With DD-RSH-CAM, we obtain for a nitrogen-on-oxygen substitution (NO) in monoclinic MgBa₂Si₂O₇ [C2/c, no. 15] (site 4e at 0 0.33 0.25) a transition level above valence band (+1/0) of 2.31 eV, a transition level below conduction band (+1/0) of 6.15 eV, a transition level above valence band (0/-1) of 3.97 eV and a transition level below conduction band (0/-1) of 4.48 eV.
With r2SCAN with HSE06 band edges, we obtain for interstitial Li in Cs3ZnH5 [I4/mcm] (remark: further charges may be stable) a transition level above valence band (+1/0) of 3.32 eV and a transition level below conduction band (+1/0) of 0.38 eV.
Calculations on the gallium–copper complex (Ga_Al–Cuᵢ) in sapphire (Al₂O₃) with PBE0 yield a transition level above valence band (+3/+2) of 1.22 eV and a transition level above valence band (+2/+1) of 3.17 eV.
With PBE0, we obtain for Sn on Hf's site next to interstitial O in monoclinic HfO2 [P21/c] a transition level above valence band (+2/+1) of 1.31 eV, a transition level above valence band (+1/0) of 1.40 eV and a transition level above valence band (0/-2) of 2.82 eV.